First-principles data

r2SCAN+rVV10 predicts that MoCl5 adsorbed on a full inhibitor layer of phenol (bound by phenol → C6H5O* + ½ H2; 2.7 per nm²), less one molecule per cell, on W(110) (clean surface) (1.48 nm² cell) has a shortest distance from the molecule's Cl to the surface's W of 2.41 Å, a shortest distance from the molecule's Mo to the surface's W of 2.75 Å, a height of the precursor's Mo relative to the undisturbed layer's topmost non-H atom of 0.3 Å and a net Bader charge of the adsorbed molecule of -1.63 e.